Calculated properties

the aqueous cleavage of the Si-O bond of Si(OH)3-OH by HF, 4 further explicit waters, etchant at 1 mol/L, associative path
functional: ωB97M-V/C-PCM//B3LYP-D4
remark: this method missed its lab check; the change with temperature is unreliable
log10 of the Eyring rate per bond in s⁻¹ (80 °C, 1 mol/L of etchant): 1.1

aqueous cleavage of the Si-O bond of SiF3-OAl(OH)3⁻ (a cluster model of a silicate of Al) by water, extra explicit H2O: 3, medium: pure water, mechanism: associative
functional: r2SCAN-D4/SMD//B3LYP-D4
remark: this method missed its lab check; the change with temperature is unreliable; the metal has fewer neighbors than in many solids, so may react far more easily than its film; the metal may hold too few waters; forms with a further bridge, which can be much lower, were left out
log10 of the Eyring rate per bond in s⁻¹ (80 °C, in pure water): 5.0
log10 of the Eyring rate per bond in s⁻¹ (160 °C, in pure water): 4.5

wet-etch step in which aqueous F⁻ breaks the Si-H bond on silicon (modeled as the cluster SiH(SiH3)2-H), no further explicit waters, etchant at 1 mol/L, associative path
functional: PBE0-D3(BJ)/SMD//B3LYP-D4
remark: this method missed its lab check; the change with temperature is unreliable; rough, as its top isn't a saddle; with so few waters the barrier may be far off
log10 of the Eyring rate per bond in s⁻¹ (80 °C, 1 mol/L of etchant): -1.3

oxidation of the Si–Ge bond in the SiGe cluster model SiH2(GeH3)-GeH3 by H2O2 in aqueous solution, 4 additional explicit water molecules, 1 M etchant, single-step oxidation
functional: ωB97M-V/C-PCM//B3LYP-D4
remark: this method missed its lab check; the change with temperature is unreliable; ωB97M-V's barriers for Ge and SiGe are far above those from measured etch rates
log10 of the Eyring rate per bond in s⁻¹ (80 °C, 1 mol/L of etchant): -9.6

aqueous-phase Si–O bond scission by HF + H3O⁺ in the SiGe model cluster Si(GeH3)3-OH, with 3 extra water molecules treated explicitly, 1 mol L⁻¹ preassembled etchant, via an associative pathway
functional: r2SCAN-D4/SMD//B3LYP-D4
remark: this method missed its lab check; the change with temperature is unreliable; rough, as its top isn't a saddle
log10 of the Eyring rate per bond in s⁻¹ (80 °C, 1 mol/L of preassociated etchant): 3.5

hydrolytic Si-O bond cleavage in SiH(SiH3)2-OH, representing silicon, by water in water, extra explicit H2O: 3, medium: pure water, mechanism: associative
functional: ωB97M-V/C-PCM//B3LYP-D4
remark: this method missed its lab check; the change with temperature is unreliable
log10 of the Eyring rate per bond in s⁻¹ (80 °C, in pure water): -3.4
log10 of the Eyring rate per bond in s⁻¹ (160 °C, in pure water): -2.1

aqueous cleavage of the Si-O bond of Si(OSiH3)2(CH3)-OSiH3 (a cluster model of a low-k organosilicate) by water (helped by F⁻), plus 3 explicit H2O, etchant conc. 1 M, proceeding associatively
functional: ωB97M-V/SMD//B3LYP-D4
remark: this method missed its lab check; the change with temperature is unreliable
log10 of the Eyring rate per bond in s⁻¹ (80 °C, 1 mol/L of etchant): -2.9

aqueous-phase scission of the indium–oxygen bond in In(OH)F(H2O)-OIn(OH)2(H2O) (a molecular model for In2O3) by H2O2 (whose oxygen–oxygen bond stays intact), with 3 extra explicit water molecules and 1 M etchant, route where the new group first attaches to the metal
functional: ωB97M-V/C-PCM//B3LYP-D4
remark: this method missed its lab check; the change with temperature is unreliable; the metal has fewer neighbors than in many solids, so may react far more easily than its film; the metal may hold too few waters; ωB97M-V's barriers on metals are below measured ones; forms with a further bridge, which can be much lower, were left out
log10 of the Eyring rate per bond in s⁻¹ (80 °C, 1 mol/L of etchant): 6.0